Within rVV10, a bismuth substitutional on antimony (3-fold site) in Sb<sub>2</sub>AsSe<sub>2</sub> (C2/m, no. 12) (1/12 substitution) is found to have a density of states within about 0.4 eV of the Fermi energy of 0.101 states/eV per atom.
Within r2SCAN, an yttrium substitutional on lanthanum (12-fold site) in MgLaSn<sub>2</sub> (I-42m, no. 121) (1/8 substitution) is found to have a density of states within about 0.4 eV of the Fermi energy of 0.270 states/eV per atom.
Within optB88-vdW, Zr<sub>5</sub>BN<sub>4</sub> (I4/m, no. 87) is found to have a density of states within about 0.4 eV of the Fermi energy of 0.285 states/eV per atom.
Within r2SCAN, a neutral Y-on-Ni antisite in YNi2GeP (I4mm) (25-atom cell) is found to have a density of states within about 0.4 eV of the Fermi energy of 0.378 states/eV per atom.
An indium substitutional on aluminum in Ba<sub>2</sub>ZnAl (R3m, no. 160) (1/7 substitution) was studied in HSE06, where its density of states within about 0.4 eV of the Fermi energy equals 0.866 states/eV per atom.
A gold substitutional on nickel in NiCo<sub>2</sub>Ge<sub>2</sub> (P-6m2, no. 187) (1/6 substitution) was studied in r²SCAN+rVV10 (remark: not the ground state), where its density of states within about 0.4 eV of the Fermi energy equals 0.538 states/eV per atom, its spin polarization around the Fermi energy equals -37.51 %, its net spin magnetization integrated over the cell equals 16.85 μB and its largest on-site spin moment equals 1.796 μB.
A neutral tin self-interstitial in Sn<sub>3</sub>BiTe<sub>4</sub> (R-3m, no. 166) (32-atom supercell) was studied in HSE06, where its density of states within about 0.4 eV of the Fermi energy equals 0.299 states/eV per atom.
Within PBEsol, CN6Nb6W (P3m1) is found to have a density of states within about 0.4 eV of the Fermi energy of 0.170 states/eV per atom, a G<sub>VRH</sub> of 233.4 GPa, a VRH-averaged elastic modulus E of 571.6 GPa, a c<sub>11</sub> of 618.2 GPa, a c<sub>12</sub> of 222.6 GPa and a c<sub>13</sub> of 153.7 GPa.
Within BEEF-vdW, O substituting for B (site 1 of 3) in YB4 (P4/mbm) (1 in 32) is found to have a density of states within about 0.4 eV of the Fermi energy of 0.155 states/eV per atom.
Within TM, a neutral Au vacancy (13-fold site) in Au4Ag3Al (P4/mmm) (32-atom cell) is found to have a density of states within about 0.4 eV of the Fermi energy of 0.295 states/eV per atom.
Within r²SCAN+SOC, a lead substitutional on aluminum (next to 8 Al and 6 Mo) in Mo<sub>4</sub>Al<sub>3</sub> (I4/mmm, no. 139) (1/15 substitution) is found to have a density of states within about 0.4 eV of the Fermi energy of 0.478 states/eV per atom.
Within LDA, Ag<sub>6</sub>InAl (P4/mmm, no. 123) is found to have a density of states within about 0.4 eV of the Fermi energy of 0.317 states/eV per atom.
A neutral strontium self-interstitial in Sr<sub>2</sub>Au (Pnnm, no. 58) (24-atom supercell) was studied in HSE12s, where its density of states within about 0.4 eV of the Fermi energy equals 0.658 states/eV per atom.
Au3In4Bi3 (P3m1) was studied in HSE06, where its density of states within about 0.4 eV of the Fermi energy equals 0.353 states/eV per atom.
Within BLYP, a neutral Ti interstitial in Mg7TiH16 (Fm-3m) (24-atom cell) is found to have a density of states within about 0.4 eV of the Fermi energy of 0.144 states/eV per atom, a net spin magnetization integrated over the cell of 0.515 μB and a largest on-site spin moment of 0.353 μB.
Within r²SCAN+SOC, Pd7SnP2Te2 (I4/mmm) is found to have a density of states within about 0.4 eV of the Fermi energy of 0.384 states/eV per atom.